## zinc mercury sulfide Zn₂HgS₃ (space group P1, #1)
PET-MAD-S 1.6+D3(BJ) (machine-learned potential) results
remark: doubtful: the cell and its end members may not have kept one structure
HgS–ZnS mixing energy (P3221 endmembers as reference): 47.62 meV per atom

## Ca₂N (dicalcium nitride) (space group R-3m, #166), neutral O at an interstitial site (Oᵢ), 36-atom supercell
r2SCAN results
density of states N(E) averaged over approximately E_F ± 0.4 eV: 0.250 states/eV per atom

## Ir₂Co₂NiAl₅ intermetallic (space group P2/m, #10)
r2SCAN results
cell volume per atom: 12.3 Å³ per atom

## VCo₂SiGe (space group Cmcm, #63)
optB86b-vdW results
magnetization M: 0.18 μB/atom

## cobalt nickel arsenide CoNiAs (space group P-62m, #189), (10-10) slab, thickness t = 5.2 Å
HSE06 results
workfunction: 4.72 eV

## MnFe₂PdNi₂ intermetallic (space group P4/mmm, #123)
BEEF-vdW results
density of states N(E) averaged over approximately E_F ± 0.2 eV: 0.775 states/eV per atom
spin polarization near the Fermi level: -60.86 %
largest atomic spin magnetic moment: 3.422 Bohr magnetons

## ZrMoZn4 (space group F-43m), neutral Zr-on-Zn antisite, 24-atom cell, from the pure elements
r2SCAN results
energy of formation: 1.41 eV

## La2FeCoO6 (space group R-3), (11-20) surface, 10.9 Å film
HSE06 results
largest atomic spin magnetic moment: 4.066 Bohr magnetons

## Ag₃Cu intermetallic (space group P4/nmm, #129), (1 0 0) slab, thickness t = 8.5 Å
SevenNet-0 (machine-learned potential) results
surface energy: 0.97 J/m^2

## ScPtSn intermetallic (space group P6₃mc, #186)
MACE-MPA-0 (machine-learned potential) results
G_H: 29.41 GPa
VRH Young's modulus: 79.59 GPa
C11: 158.0 GPa
C12: 118.5 GPa
C13: 63.87 GPa
C33: 86.28 GPa

## yttrium scandium oxide Y₃ScO₆ (space group R-3, #148), vanadium-for-Sc substitution (site 1 of 2), 1 out of 4
PBEsol results
substitutional energy: 3.47 eV

## Ga2S3 (space group I41md)
r2SCAN results
cell length a: 6.778 Å
c: 10.64 Å

## AuHS (space group Aem2, #39), freestanding sheet, 3L
rVV10 results
energy of cleavage: 0.44 J/m^2

## Al3BP3Sb (space group Amm2), Te substituting for Sb, 1 in 4
TASK results
computed widest DOS gap near the Fermi level E_F: 1.276 eV
computed HOMO-LUMO gap: 0.000 eV

## InZrSeS (space group R3m, #160), (11-20) slab, thickness t = 7.2 Å
r2SCAN+SOC results
surface energy: 0.58 J/m^2

## yttrium nickel germanide Y₂NiGe (space group P2₁/m, #11)
r2SCAN results
density of states N(E) averaged over approximately E_F ± 0.2 eV: 0.337 states/eV per atom

## Mg₄In₃Ga₂ intermetallic (space group C2/m, #12), (1 1 0) slab, thickness t = 8.0 Å
r2SCAN results
mean NN distance: 2.832 Å
slab thickness between the outermost nuclei: 6.921 Å
separation of the closest pair of atoms: 2.742 Å

## BaV2O6 (space group C2/m), (010) surface, 7.5 Å film
PET-OMAD-S (machine-learned potential) results
surface energy: 0.26 J/m^2

## Nb₂Pd intermetallic (space group I4/mcm, #140), (1 0 1) slab, thickness t = 6.0 Å
BEEF-vdW results
remark: doubtful: it includes the strain energy of another functional's geometry
surface energy: 2.01 J/m^2

## YIr6Ge3Si (space group P-6m2)
r2SCAN-L results
density of states N(E) averaged over approximately E_F ± 0.4 eV: 0.363 states/eV per atom

## AuO (space group I41/a), (110) surface, 12.0 Å film
PET-OMat-S (machine-learned potential) results
surface energy: 0.41 J/m^2

## SnGe₂C (space group P-6m2, #187), neutral Ge vacancy (V_Ge) (next to 4 Ge), 32-atom supercell, referenced to the pure elements
GAM results
remark: doubtful: it includes the strain energy of another functional's geometry
energy of formation: 0.49 eV

## Fe2IrAl3 (space group P4/mmm)
HSE06 results
computed E_g: 0.00 eV

## barium zinc phosphide BaZnP, (010) slab, about 12 Å thick, orientation given in the ordered crystal's axes, with cadmium in place of the outermost zinc
HSEsol results
computed E_g: 0.55 eV

## TiMnPd₁₄ intermetallic (space group P4/mmm, #123), neutral Pd vacancy (V_Pd) (site 2 of 5), 32-atom supercell, referenced to the pure elements
PBEsol results
energy of formation: 1.42 eV

## Lu2Si2O7 (space group P41212), neutral Si vacancy, 44-atom cell, from the pure elements
MS1 results
remark: doubtful: the cell isn't fully relaxed
energy of formation: 12.48 eV

## SbP (antimony phosphide) (space group R3m, #160), neutral P vacancy (V_P), 32-atom supercell
r2SCAN+D3(BJ) results
average outward displacement of the defect's nearest neighbors: -0.161 Å
largest atomic shift in the host crystal: 0.180 Å

## Cu3Au-type Pt₃V, Lu-for-vanadium substitution (Lu_V), 1 out of 8
HSE06 results
density of states N(E) averaged over approximately E_F ± 0.4 eV: 0.443 states/eV per atom
spin polarization near the Fermi level: 35.33 %
largest atomic spin magnetic moment: 1.945 Bohr magnetons

## TaPd₅Zn₄ intermetallic (space group P4/mmm, #123)
HSE06 results
remark: doubtful: it includes the strain energy of another functional's geometry
formation energy: -0.65 eV atom⁻¹

## yttrium manganese gallium carbide YMn₂Ga₂C (space group P4/mmm, #123), neutral Mn vacancy (V_Mn), 24-atom supercell
r2SCAN results
largest atomic shift in the host crystal: 0.186 Å

## TiMo₅Al₂ intermetallic (space group R-3m, #166), neutral Mo vacancy (V_Mo) (next to 4 Al, 9 Mo and 1 Ti), 32-atom supercell, referenced to the pure elements
PET-OMAD-S (machine-learned potential) results
energy of formation: 1.41 eV

## SrMg2PtGa, (100) film, about 9 Å thick, with Si for the outermost Ga
HISS results
workfunction: 3.51 eV